Within RPBE//rev-vdW-DF2, the reaction Al(N(CH3)2)2(dmap)* → Al(N(CH3)2)2* + dmap* on Al-terminated NiAl(100) (dmap: 1-dimethylamino-2-propoxide) (remark: this method puts whole depositions too far uphill) is found to have a reaction energy with each species adsorbed separately of -0.41 eV.

the reaction Ir(EtCp)(chd)* + O* → Ir(chd)* + cyclo[C(CH2CH3)(O)CHCHCHCH]* on Ir(211) (chd: 1,3-cyclohexadiene) was studied in RPBE//rev-vdW-DF2 (remark: this method puts whole depositions too far uphill; an adsorbate's ring lies on the surface, and has nearly left its metal), where its reaction energy with each species adsorbed separately equals -0.72 eV.

Within RPBE//rev-vdW-DF2, Si3H8* dissociation into SiH3SiHSiH3* and H* on Si-terminated Mo3Si(110) with 14.8 preadsorbed F atoms per nm² (lateral cell area: 1.35 nm²) (remark: not checked against measurements; the surface itself rearranges; the layer rearranges into a lower form than its reference; it may split as it lands; may include a further rebuilding of the surface) is found to have a reaction energy with each species adsorbed separately of 1.22 eV.

Within RPBE//rev-vdW-DF2, the reaction Ru(C6H6)(chd)* + O* → Ru(C6H6)* + cyclo[CH(O)CH2CH2CHCHCH]* on Ru(10-11) (chd: 1,3-cyclohexadiene) (remark: this method puts whole depositions too far uphill; an adsorbate's ring lies on the surface, and has nearly left its metal) is found to have a reaction energy with each species adsorbed separately of -0.76 eV.

The etch step (*Ge)2GeF2 + Br(g) → (*Ge)GeBrF2 + *Ge• (Br• breaking the Ge-Ge back bond; once the site has reacted with 1 F2) on Ge(111), with one F on each top Ge atom (1.25 nm² cell) was studied in rev-vdW-DF2//r²SCAN+rVV10 (remark: not checked against measurements; an adsorbed atom starts beneath the surface; its electronic state is in doubt; without the halogen atom's spin-orbit coupling), where its energy of the product relative to the separated reactants equals -1.62 eV.

Within HSE06-D3(BJ)//r²SCAN+rVV10, the etch step (*Si)(*SiH)2Si• + ClF3(g) → (*Si)(*SiH)2SiF + ClF2(g) (the dangling bond taking F from ClF3) on hydrogen-terminated silicon (110) with one Si-H bond per top-layer atom (1.25 nm² slab model) (remark: not checked against measurements; a structure isn't fully relaxed; other bonds change too) is found to have a reaction energy from separated reactants to separated products of -3.63 eV and a desorption energy of the gas-phase product of 2.67 eV.

Rh(CH3C(O)CHC(CH2)O)(C2H4)2* → Rh(C2H4)2* + CH3C(O)CHC(CH2)O* on Rh(100) was studied in RPBE//rev-vdW-DF2 (remark: this method puts whole depositions too far uphill), where its reaction energy with each species adsorbed separately equals -0.60 eV.

The ligand transfer F* + AlCl(CH3)2 → CH3* + AlFCl(CH3), which hands CH3 to a top In atom (originally bonded to 6 F; already with 2 CH3 in place of as many F) on (01-12) InF3 surface (A = 1.17 nm² per surface cell) was studied in RPBE//r²SCAN+rVV10 (remark: not checked against measurements; other bonds change too), where its reaction energy from the separated reactants to the separated products equals -1.06 eV, its reaction energy from the separated reactants to the adsorbed products, before desorption equals -2.49 eV and its product desorption energy equals 1.43 eV.